First-principles data

compound; case; method; remark; result
SiMe3(OEt) adsorbed on amorphous HfO2 with 6.7 OH per nm²; coverage 0.84 per nm², intact; rev-vdW-DF2//r2SCAN+rVV10; "not checked against measurements; one small patch, and a learned potential made the glass"; adsorption energy (negative if bound) -1.04 eV
gas-phase ion-pair dissociation e⁻ + CFClBrI → CFClBr⁺ + I⁻ + e⁻; -; r2SCAN-D4//ωB97X-D3(BJ); not checked against measurements; thermochemical threshold energy at 0 K 6.81 eV
sapphire (Al2O3); Ge interstitial (Ge_i), in the lowest form on its migration path; r²SCAN; not checked against measurements; relaxation volume (charge 0) 30.8 Å³
gaseous La(SH)3; name: tris(sulfanyl)lanthanum; ωB97X-D3(BJ); -; "zero-point energy 0.687 eV; lowest harmonic wavenumber 15 cm-1; highest harmonic wavenumber 2722 cm-1"
V_O with 2 added H near the a-Al2O3/a-InGa3Zn2O8 interface; 0.7 Å into the amorphous Al2O3 from interface 1; r²SCAN; "one site in one model; shallow levels aren't counted; the passivant doesn't stay bonded at the defect; includes a wider rearrangement of the stack"; stable charge across the gap of amorphous InGa3Zn2O8 4 e
Al(C4H5O6)(H2O)4²⁺ (aq); "octahedral, singlet, ligand bound by 1 alcohol OH and 1 carboxyl O, protonated at alcohol O, carboxyl O and coordinated alcohol O; ligand, in any protonation state: L-tartrate"; ωB97M-V/SMD//B3LYP-D4 with no outer waters; -; "intrinsic atomic orbital charge on Al 1.53 e; intrinsic atomic orbital charge on the L-tartrate ligand -0.38 e; mean intrinsic atomic orbital charge per water ligand 0.21 e; intrinsic atomic orbital charge on the most positive H 0.462 e"
STHs (O-O peroxide defect, q = +2) in a-In-Ga-O (In/Ga = 2/1); on atoms within a few Å of an O site at the top of the valence band, originally bonded to Ga at 1.88 Å, In at 2.09 Å, In at 2.55 Å; DD-PBE0; "a learned potential made the glass; not checked against measurements, and a related check on crystals missed; a single hole may be bound too weakly; one site in one model"; effective correlation energy U -0.73 eV
gas-phase reaction HfCp2H2 → HfCp2H + H; -; CCSD(T)//PBE0-D3(BJ); not checked against measurements; bond dissociation enthalpy at 298 K 311.3 kJ/mol
nonpolar layered hexagonal GaN in which the layers are held flat and scandium substitutes for 25% of all cations while occupying only alternate basal layers; stress-free, Ga36Sc12N48 cell; HSE06 on r2SCAN+rVV10 geometries; this method missed its lab check; calculated band gap (counting any defect levels) 2.26 eV
gaseous SeMePh; -; PBE0-D3(BJ); -; "shortest Se-C distance (centre to ligand) 1.901 Å; longest Se-C distance (centre to ligand) 1.934 Å; intrinsic atomic orbital charge on the central Se 0.21 e; Bader charge on the central Se 0.26 e"
low-cristobalite SiO2 (101) facet terminated by single silanols at 4.9/nm²; "C atom (in C9H21HfO3; bonded to H, O and 2 C; one of 3 alike) of the adsorbed product of the step O-H* + Hf(OiPr)4 → O-Hf(OiPr)3* + iPrOH, coverage 0.61 per nm²"; HSE06 ΔSCF on r2SCAN+rVV10 geometries; "its lab check passed, but had no case like this; the product may have lower forms"; core-level C 1s binding energy (from the vacuum level of the adsorbate-free surface, calibrated to one measured line) 291.92 eV
bare RuAl(110); "C atom (bonded to 3 H and N; one of 2 alike) of intact adsorbed HNMe2, coverage 1.00 per nm²"; RPBE ΔSCF on r2SCAN+rVV10 geometries; its lab check passed, but had no case like this; core-level C 1s binding energy (from the Fermi level, calibrated to one measured line) 285.81 eV
aqueous oxidation of the Si-Si bond of Si(SiH3)F2-SiH3 (a cluster model of silicon) by peracetic acid with HF; 3 further explicit waters, etchant at 1 mol/L, its parts already together, multistep oxidation; PBE0-D3(BJ)/SMD//B3LYP-D4; this method missed its lab check; "Gibbs energy barrier at 25 °C (largest rise from the reactants or any minimum reached first) 49.6 kJ/mol; log10 of the Eyring rate per bond in s⁻¹ (25 °C, 1 mol/L of preassociated etchant) 4.1"
reaction [Ru(NH3)2(H2O)4]²⁺ ⇌ [Ru(NH3)2(OH)(H2O)3]⁺ + H⁺ in aqueous solution; -; ωB97M-V/SMD//B3LYP-D4 with 12 explicit outer waters; "this method missed its lab check; the method's mean absolute error on like measurements is 1.6 log units"; "pKa at 25 °C 10.7; standard Gibbs energy of reaction at 25 °C 61.0 kJ/mol"
otherwise clean GaAs(001)-β2(2×4); reaction CH3* → CH3(g) (desorption of a radical) at a surface As atom, a neighbouring As bears nothing, the dimer is a top one, 2.55 nm² cell; r2SCAN+rVV10; not checked against measurements; desorption energy 1.42 eV
aqueous [Zn(N2H4)(H2O)5]²⁺; "octahedral, singlet, ligand bound by 1 amine N; ligand, in any protonation state: hydrazine"; B3LYP-D4/C-PCM with no outer waters; -; "bond length from Zn to the ligand's amine N 2.131 Å; shortest bond length from Zn to water 2.128 Å; longest bond length from Zn to water 2.163 Å"
SiO adsorbate on the Si termination of hexagonal MoSi2(10-11); -; rev-vdW-DF2; -; "shortest bond from adsorbate O to surface Si 1.73 Å; shortest bond from adsorbate O to surface Mo 2.25 Å; shortest bond from adsorbate Si to surface Si 2.57 Å; shortest bond from adsorbate Si to surface Mo 2.81 Å; O-Si bond length within the adsorbate 1.77 Å"
Fe adatom on free-standing 1L 1H-MoS2 with one top-face S atom exchanged for O; where it lands from above, in a periodic sheet of 81 atoms; HSE06+rVV10 on r2SCAN+rVV10 geometries; -; "highest filled level relative to the vacuum (on the atom's side) -4.78 eV; lowest empty level relative to the vacuum (on the atom's side) -4.05 eV"
bare Si(100) slab with p(2×2) dimer buckling; "Si atom (in SiH3; bonded to 3 H, and to Si of the surface) of reacted SiH3(NMe2) (split into SiH3 (on Si) and C2H6N (on Si)), coverage 0.85 per nm²"; r2SCAN ΔSCF on r2SCAN+rVV10 geometries; "its lab check passed, but had no case like this; other products may be lower"; "core-level Si 2p3/2 binding energy (from the vacuum level of the adsorbate-free surface, calibrated to one measured line) 104.98 eV; core-level Si 2p3/2 binding-energy shift (relative to the substrate's own line) 0.74 eV; initial-state part of the Si 2p3/2 shift (relative to the substrate's own line) -0.38 eV; final-state (screening) part of the Si 2p3/2 shift (relative to the substrate's own line) 1.12 eV"
amorphous In-Ga-Zn-O (In:Ga:Zn = 3:1:2); "O atom (bonded to 3 In and 1 Zn; 3.38 Å from the defect) at an O vacancy (charge +2; the missing O was bonded to 1 In, 1 Ga and 2 Zn; nearest metals Zn at 2.3 Å, In at 2.7 Å, Zn at 2.7 Å, Ga at 2.9 Å and Ga at 3.3 Å)"; LAK on r2SCAN geometries; "such values missed their lab check; a learned potential made the glass"; quadrupole coupling C_Q of ¹⁷O 2.77 MHz
tetragonal (P42/nmc) Hf0.5Zr0.5O2 with Ge on 3.12% of the cation sites and uncompensated vacancies on 1.56% of the O sites; stress-free, one quasi-random Zr16Hf15GeO63 cell; GGA-PBEsol; not checked against measurements; "shortest edge of the pseudocubic cell 5.057 Å; middle edge of the pseudocubic cell 5.058 Å; longest edge of the pseudocubic cell 5.171 Å"
a random hcp Ru0.833Ta0.167 alloy; -; r²SCAN; -; "mean Bader charge of Ta 1.26 e; mean Bader charge of Ru -0.25 e"
hydrogen interstitial defect in amorphous In-Ga-Zn oxide of metal composition In:Ga:Zn = 1:3:2; mean over sites, Fermi level at the conduction band minimum, against ½H2; HSE06 (relaxed in HSE06); "a learned potential made the glass; not checked against measurements"; "formation energy (charge +1) -0.28 eV; formation energy (charge -1, counting only the hydride at -1) 0.85 eV"
GaN(0001)-2×2, N adatom structure, H-covered; "reaction GeH4(g) + H* → GeH3* + H2(g) (exchange with a surface group; the molecule's H atom bonds to the surface group's H atom, and the rest of the molecule stays on the surface) at a surface N adatom, 1.05 nm² cell"; rev-vdW-DF2//r2SCAN+rVV10; not checked against measurements; "adsorption energy before reaction (negative if bound) -0.21 eV; reaction energy (from the separated reactants to the separated products) 0.04 eV; reaction energy (from the separated reactants to the adsorbed products, before desorption) -0.04 eV; desorption energy of the gaseous product 0.07 eV"
glassy phosphosilicate network of composition Si32P4O74 with 0.125 P atoms per Si; one Xe atom, at one cell's bottleneck, in a ring of 9 Si, 1 P and 10 O atoms, centred 2.3 Å from the nearest atom of the undisturbed glass, closest contact Xe to O 2.79 Å; transition-state theory on r2SCAN+rVV10; "not checked against measurements; the glass is a bond-switching model; uncertain by an order of magnitude or more; a real film may be far more permeable"; "log10 of the permeability in mol/(m s Pa) (that cell's, dilute gas, 25 °C) -54.2; log10 of the permeability in mol/(m s Pa) (that cell's, dilute gas, 200 °C) -39.5; log10 of the permeability in mol/(m s Pa) (that cell's, dilute gas, 400 °C) -32.1; log10 of the permeability in mol/(m s Pa) (that cell's, dilute gas, 900 °C) -24.5"
SiH2* → SiH* + H* on the Si-terminated CoSi2(111) surface; -; optB88-vdW//rev-vdW-DF2; not checked against measurements; reaction energy (each species adsorbed separately) -0.09 eV
Zn single atom + V_S(top) in free-standing 1H-NbS2 monolayer; where it lands from below; rev-vdW-DF2; -; "Bader charge of Zn 0.60 e; Hirshfeld moment of Zn 0.00 μB; net spin moment 0 μB; shortest Zn-S distance 2.46 Å"
gaseous BHCl; name: chlorohydridoboron; ωB97M-V without VV10//ωB97X-D3(BJ); -; dipole moment 0.50 D
the aqueous cleavage of the Si-O bond of Si(OH)3-OAl(OH)3⁻ (a cluster model of a silicate of Al) by water (helped by H3PO4); 3 further explicit waters, etchant at 1 mol/L, associative path; r2SCAN-D4/SMD//B3LYP-D4; "this method missed its lab check; includes the metal's uptake of water; the metal may hold too few waters; forms with a further bridge, which can be much lower, were left out"; "Gibbs energy of the reactant complex relative to the separated reactants (25 °C) -18.6 kJ/mol; Gibbs energy of the first transition state relative to the separated reactants (Si-O forms, 25 °C) 60.2 kJ/mol; Gibbs energy of the first intermediate relative to the separated reactants (adduct, 25 °C) 44.0 kJ/mol; Gibbs energy of the second intermediate relative to the separated reactants (adduct, 25 °C) 35.7 kJ/mol; Gibbs energy of the third transition state relative to the separated reactants (Si-O breaks, 25 °C) 42.7 kJ/mol; Gibbs energy of the product complex relative to the separated reactants (25 °C) -12.0 kJ/mol"
aqueous reaction H2O + H16OSi10 (SMILES O[Si]12[SiH2][SiH]3[SiH2][SiH]([SiH2][SiH]([SiH2]3)[SiH2]1)[SiH2]2) → H18O2Si10 (SMILES O[Si]1(O)[SiH2][SiH]2[SiH2][SiH]([SiH3])[SiH2][SiH]([SiH2]2)[SiH2]1); undissociated molecules at 1 mol/L in pure water, no explicit solvent; ωB97M-V/SMD//B3LYP-D4; checked against only a few measurements; "Gibbs energy of reaction at 25 °C -58.8 kJ/mol; electronic energy of reaction -76.6 kJ/mol"
bare WC(0001), ending in W; etch step CH3F(g) → CH2 (on 3 W) + F (on 1 W) + H (on 3 W) (CH3F breaking its C-F bond), 0.88 nm² cell; rev-vdW-DF2//r2SCAN+rVV10; "not checked against measurements; the saddle may be that of another motion"; "activation barrier (from the adsorbed state) 0.79 eV; transition-state energy (relative to the separated reactants) 0.44 eV; reverse barrier 3.07 eV; overall barrier (largest rise from any state to a later one) 0.79 eV"
ZnO; Cr interstitial (Cr_i), in the growth that favours it most, with chemical potentials relative to the elements of -1.46 eV for Cr; r2SCAN with HSE06 band edges; "a lower state may be missing; an unsure finite-size correction; not checked against measurements"; "formation energy with Fermi level at valence band top (charge +5) -1.76 eV; formation energy with Fermi level at valence band top (charge +4) -2.48 eV; formation energy with Fermi level at valence band top (charge +3) -2.51 eV; formation energy with Fermi level in mid gap 1.31 eV"